{"formula": "TiN", "sg": "Fm-3m", "case": "in shear on (110) along [001], other stresses relaxed", "xc": "RPBE", "remark": "the same calculation in r2SCAN missed its lab check; in r2SCAN an instability sets in before the peak", "ideal shear strength (ISS) taken as the first peak in true stress [GPa]": 55.8}
{"formula": "tetragonal (P42/nmc) ZrO2 with Er on 6.25% of the cation sites and compensating vacancies on 1.56% of the O sites", "case": "stress-free, one quasi-random Zr30Er2O63 cell", "xc": "DFT-PBEsol", "remark": "the same calculation in r2SCAN+rVV10 missed its lab check", "ΔE vs. Pca2_1 [meV per formula unit]": -1.6}
{"formula": "Y_i in amorphous Si4O5N2", "case": "in charge state +3, EF = (E_VBM + E_CBM)/2, averaged over the most favourable site per cell", "xc": "r2SCAN+rVV10 on r2SCAN geometries", "remark": "not checked against measurements; a learned potential made the glass", "incorporation energy with respect to bulk Y [eV]": 0.54, "E_sol vs. isolated Y atom [eV]": -3.79}
{"formula": "HfOI⁺ formation from gas-phase HfOI2 (e⁻ + HfOI2 → HfOI⁺ + I + 2e⁻)", "xc": "PBE0-D3(BJ)//ωB97X-D3(BJ)", "remark": "not checked against measurements", "Eth (thermochemical, 0 K) [eV]": 11.04}